First-principles data

formula, case, method, remark, result
"I atom transfer from adsorbed SiFI2 to the Si-terminated NiSi2(111) surface, leaving SiFI*", -, harmonic transition-state theory on optB88-vdW//rev-vdW-DF2, the same calculation in rev-vdW-DF2 missed its lab check on barriers, log10 k_fwd (s⁻¹) at 200 °C 5.6; log10 k_fwd (s⁻¹) at 300 °C 6.8; log10 k_fwd (s⁻¹) at 400 °C 7.7; base-10 logarithm of the per-site reverse rate constant in s⁻¹ at 300 °C and unit coverages 6.2
reaction Sc(MeCp)2* + H* → Sc(MeCp)* + MeCpH* on Al/Sc-terminated Al3Sc(111), MeCpH: 1-methylcyclopentadiene, harmonic transition-state theory on RPBE//rev-vdW-DF2, "the surface itself rearranges; only an estimate, as no saddle converged", "log10 k_fwd (s⁻¹ per site, unit coverages) at 200 °C -2.2; log10 k_fwd (s⁻¹ per site, unit coverages) at 300 °C 0.3; log10 k_fwd (s⁻¹ per site, unit coverages) at 400 °C 2.1; base-10 logarithm of the per-site reverse rate constant in s⁻¹ at 300 °C and unit coverages 5.2"